Simulation summary

Crystal, System, Functional, Remark, Activation barrier with respect to the separately adsorbed reactants [eV]
reaction Ir(acac)3* + H* → Ir(acac)2* + Hacac* on Ir(111), "Hacac: acetylacetone (enol), acac: acetylacetonate", RPBE//rev-vdW-DF2, "the barrier may be far too high, as the path may not begin at the reactant's lowest pose; only an estimate, as no saddle converged", 2.11
the reaction AlCl3* + CuI* → AlCl3I* + Cu* on Al-terminated θ-CuAl2(001), -, RPBE//rev-vdW-DF2, -, 0.97